## amorphous Si3N4 surface with 4.3 NH2 nm⁻² and 4.3 NH nm⁻², reaction N-H* + Hf(MeCp)2Me(OMe) → N-Hf(MeCp)2(OMe)* + CH4 (Hf(MeCp)2Me(OMe) = methoxo(methyl)bis(methylcyclopentadienyl)hafnium) at a full inhibitor layer of acetic acid (bound by AcOH + NH2* → C2H3O2* + NH3; 4.3 per nm²), 1.16 nm² supercell
r²SCAN+rVV10 results
remark: a spectator ligand has slipped on or left its metal; one patch of a glass that a learned potential made; the slab has a lower form
TS bond length of the reacting H–C pair: 1.42 angstrom
TS bond length of the reacting Hf–N pair: 2.50 angstrom
TS bond length of the reacting N–H pair: 1.31 angstrom
TS bond length of the reacting Hf–C pair: 2.40 angstrom

## methyl-terminated amorphous SiO2 with residual OH (2.8 Si-CH3 and 1.4 OH per nm²), a model of SiOCH, reaction Ru(chd)(CO)3 → Ru(chd)(CO)2* + CO (Ru(chd)(CO)3 = tricarbonyl(1,3-cyclohexadiene)ruthenium) at a full inhibitor layer of (dimethylamino)trimethylsilane (bound by SiMe3(NMe2) + H* → SiC3H9* + C2H7N; 0.7 per nm²), 1.45 nm² supercell
rev-vdW-DF2//r²SCAN+rVV10 results
remark: not checked against measurements; a product has no bond to the surface, and might desorb; one patch of a glass that a learned potential made; the slab may have a lower form
reaction energy from the separated reactants to the adsorbed products: 1.16 eV
reaction energy from the separated reactants to the separated products: 1.35 eV

## glassy InGaZnO4, Ga atom (bonded to 4 O; 3.10 Å from the defect) at an O vacancy (charge +2; the missing O was bonded to 1 In, 1 Ga and 1 Zn; nearest metals In at 1.7 Å, Zn at 2.1 Å, Zn at 3.0 Å, Ga at 3.1 Å and Ga at 3.4 Å)
LAK on r²SCAN geometries results
remark: such values missed their lab check; a learned potential made the glass; includes a lasting rearrangement of the glass
⁷¹Ga quadrupole coupling constant (C_Q): 28.7 MHz

## bare Pt(111) surface, one impact of a neutral 6.8 eV Xe atom, incident angle 30° (0° = normal), undeflected path 1.75 Å from one Pt and 1.50 Å from a second, both in the topmost layer, sample at 0 K
r²SCAN molecular dynamics results
remark: one trajectory, not a mean
final kinetic energy Ek of the atoms left behind after a 420 fs simulation: 1.37 eV
final potential energy gain after 420 fs: 1.54 eV
energy transferred to the surrounding solid, modelled by damping, over the full 420 fs trajectory: 0.99 eV